DFT results

compound & symmetry & case & method & remark & result \\
\hline
TaPbSe$_{2}$ & P$\bar{6}$m2, #187 & uniaxial strain ε = -2% along [11$\bar{2}$0] & DFT (PBEsol) & - & mean lateral strain ε$_{lat}$ 0.436 % \\
Cu2ClI & P3m1 & - & DFT (PBEsol) & - & harmonic average of the effective mass of holes over crystal directions 0.443 m0 \\
AsSbSTe$_{2}$ & R3m, #160 & - & HSE06@PBE & - & computed E$_{gap}$ 0.42 eV \\
RbPtVF6 & Imma & - & PBE+U & - & E$_{form}$ -2.46 eV atom⁻¹ \\
ScBN$_{2}$ & P3m1, #156 & under 4 GPa pressure & HSEsol & - & computed E$_{gap}$ 3.01 eV \\
ScP$_{2}$S$_{4}$I & P4/mmm, #123 & - & r2SCAN meta-GGA & - & atomic volume 24.5 A^3/atom \\
Mg2CdZn3O6 & Cm & -2.25% uniaxial strain along [001] & MACE-MPA-0+D3(BJ) (machine-learned potential) & - & E$_{strained}$ − E$_{unstrained}$ 1.769 meV/atom; uniaxial stress σ (positive in tension) -1.930 GPa \\
CdHgZnTe$_{3}$ & P3m1, #156 & - & r2SCAN meta-GGA & - & bulk modulus B$_{0}$ 43 GPa \\
HfTi$_{3}$O$_{8}$ & Cm, #8 & - & GFN1-xTB (tight binding) & doubtful & m$_{e}$* 2.95 m0 \\
In$_{4}$Se$_{3}$S & P$\bar{6}$m2, #187 & - & r²SCAN+D3(BJ) & doubtful: it includes the strain energy of another functional's geometry & E − E(P3m1 ordering) 0.022 meV/atom \\
PbRu$_{2}$SnO$_{6}$ & R3, #146 & - & DFT (PBE) & doubtful: it relaxed to a cell whose proportions differ from the given one's by over 8% & atomic volume 12.5 A^3/atom \\
WCo & P-6m2 & on the lattice of WRu & DFT-LDA & - & computed E$_{gap}$ 0.00 eV \\